DFT results

Formula, Symmetry, Case, Functional, Remark, Magnetic moment [μ_B/atom]
NbCo2Pt, Fm-3m, -, r2SCAN+SOC, -, 0.90
LiRuCl6, "R-3, no. 148", -, M11, not the ground state, 0.38
GdSiO, "C2/m, no. 12", uniaxial [11-20] strain of -1%, PBEsol, -, 0.00
NaCoO2, P4/nmm, -, PBEsol, not the ground state, 0.98